- Al2S3 in Cc, monoclinic, biaxially strained by -3% in the (001) plane: PBEsol mean atomic volume 20.2 Å^3/atom
- B2 NiAl in Pm-3m, +1.5% biaxial strain in the (001) plane, other dimensions held: MACE-MPA-0 (machine-learned potential) total energy per atom referenced to zero strain 5.823 meV atom⁻¹, mean biaxial stress (tension positive) 4.975 GPa
- Al5P2As3 in R3m: SevenNet-l3i5+D3(BJ) (machine-learned potential) K0 85 GPa
- Sr2TiSnO6 in P4mm, tetragonal, biaxially strained by +1.5% in the (001) plane: LDA (remark: doubtful) orientationally averaged effective hole mass (harmonic average) 1.086 m_e
- 2H-WSSe in P63mc: PET-OMAD-S+D3(BJ) (machine-learned potential) mean atomic volume 17.6 Å^3/atom
- InGaP2 in P3m1, trigonal, biaxially strained by -0.8% in the (0001) plane: PBE strain perpendicular to the (0001) plane 0.344 %
- BaSrZrTiO6 in Pmmm, orthorhombic: WC mean atomic volume 13.3 Å^3/atom
- Ni2AgCu in Fm-3m, cubic: EAM (force field) (remark: without LO-TO splitting) highest optical phonon frequency at Γ 221 cm⁻¹
- Si8CGe7 in C2: GFN1-xTB (tight binding) polycrystalline P-wave velocity 6.356 km/s, polycrystalline shear wave velocity 3.487 km/s, elastic Debye temperature θD 418.7 K
- Pb4SSeTe2 in P2/m, monoclinic: PBE mean atomic volume 31.8 Å^3/atom
- Ge3Sn2C3 in P3m1, trigonal, +1.2% strain applied along the [0001] axis: rev-vdW-DF2 D(E) averaged from about 0.2 eV below to about 0.2 eV above EF 0.318 states/eV per atom, total energy per atom referenced to zero strain 0.601 meV atom⁻¹, tension-positive uniaxial stress 1.109 GPa
- LiNbO3-type ZnGeO3: PBE CBM effective mass 0.19 m_e